DFT results

crystal; space group; method; lightness in the CIE L*a*b* color space; CIELAB a* (+ red, − green); CIELAB b*; metric chroma C*ab
Ti2Ni3Pd3; Pmmm; r²SCAN; 85; -1; -1; 1
hexagonal MgCuGa; P-62m, No. 189; r²SCAN; 86; -2; -5; 6
monoclinic Mg2Rh2In3; C2/m, No. 12; r²SCAN; 77; 1; 2; 2
tetragonal Y2BiO2; I4/mmm, No. 139; r²SCAN; 69; 28; 38; 47
tetragonal Rh2PdSb; I4/mmm, No. 139; r²SCAN; 81; 2; 3; 3
tetragonal Sr2Cu3ZnAs4; P-4m2, No. 115; r²SCAN; 68; -3; -4; 5
La2Ni2Zn; Cmmm; r²SCAN; 82; 2; 3; 4
orthorhombic MgRuGe2; Cmcm, No. 63; r²SCAN; 75; 0.00; 0.00; 0.00
orthorhombic YbB2O4; Pbcn, No. 60; r²SCAN; 35; 0.00; -4; 4
tetragonal ZrVSi; P4/nmm, No. 129; r²SCAN; 79; 1; 1; 2
orthorhombic La5PdSn2; Pbam, No. 55; r²SCAN; 75; 2; 2; 3
Sc4GeC2S; P-6m2; r²SCAN; 73; -2; 8; 8
orthorhombic NbMo2Ge6; C222, No. 21; r²SCAN; 80; -1; 3; 3
monoclinic Hf3Zr2Bi2; C2/m, No. 12; r²SCAN; 75; 1; 0.00; 1
hexagonal Y3Mg3PtAl2; P-62m, No. 189; r²SCAN; 83; -6; 12; 14
tetragonal La2IrPd3Sn4; P-4m2, No. 115; r²SCAN; 76; -3; 15; 15
tetragonal LaY2Ag; P4/mmm, No. 123; r²SCAN; 80; 2; 0.00; 2
AuSb4Te7; P-3m1; r2SCAN+rVV10; 86; 0.00; -4; 4
orthorhombic SrCaGaGe; Amm2, No. 38; r²SCAN; 72; 3; 0.00; 3
orthorhombic Sc3HfPt4; Pmmm, No. 47; r²SCAN; 77; -4; 45; 46
hexagonal Y3RhGa5; P-62m, No. 189; r²SCAN; 78; 1; 0.00; 1
trigonal Li6MgPb2; P-3m1, No. 164; r²SCAN; 79; -2; -4; 4
orthorhombic Nb6Mo5Pd; Immm, No. 71; r²SCAN; 84; 2; 6; 6
TiPd5Cu4; P4/mmm; r²SCAN; 82; 1; 6; 6